At the DFT-r2SCAN level, BaMg4AgZn2 (R-3m) shows an electric field gradient V_zz at Ba of -4.13 ×10²¹ V/m², a barium electric field gradient (EFG) asymmetry parameter of 0.00, a magnitude of the Ba quadrupole coupling constant of 23.6 MHz, a highest NQR transition frequency for Ba of 11.8 MHz, an electric field gradient V_zz at Ag of 2.54 ×10²¹ V/m² and a silver electric field gradient (EFG) asymmetry parameter of 0.00.